Simulation summary

r²SCAN+rVV10 run on anatase TiO2 with 4 Ti replaced by V and 1 Ti vacancy per 12 f.u., lowest arrangement found, stress-free, space group P1 (remark: not checked against measurements) finished: effective coordination number of V = 4, largest displacement of V from its ideal site = 0.32 Å, largest displacement of O from its ideal site = 0.38 Å
r²SCAN+rVV10 run on cation-codoped polar orthorhombic Hf0.5Zr0.5O2 containing Al (9.38% of cation sites) and V (9.38% of cation sites), stress-free, one quasi-random Hf13Zr13Al3V3O64 cell finished: effective coordination number of V = 4.5, mean bond length of V = 1.813 Å, effective coordination number of O = 2.9, mean bond length of O = 2.047 Å